When splitting of Ru(CO)4* into Ru(CO)3* and CO* on the (0001) face of ruthenium with preadsorbed hydrogen at 9.8 × 10¹⁴ cm⁻² (A = 1.02 nm²) is calculated with harmonic transition-state theory on r2SCAN+rVV10//rev-vdW-DF2 (remark: the same calculation in rev-vdW-DF2 missed its lab check on clean surfaces' barriers; may be too fast, as any rise to the separated fragments isn't counted), the log10 of the reactive sticking coefficient at 300 °C, neglecting site blocking by the layer is 0.0.